one Y atom on free-standing monolayer 1T-PtS2 with two S vacancies, one in each face and as close as they can be
functional: rev-vdW-DF2 on r2SCAN+rVV10 geometries
remark: not checked against measurements; the empty opening is metastable; leaving the opening costs more; a lower state that displaces an atom of the sheet isn't counted
barrier to pass through the sheet from its deepest site: 1.54 eV